First-principles data

rVV10 predicts that magnesium metastannate (MgSnO₃) (P2₁/m, monoclinic) (+3% biaxial strain in the (001) plane) (remark: without LO-TO splitting) has a highest-frequency Γ mode without LO–TO splitting of 685 1/cm.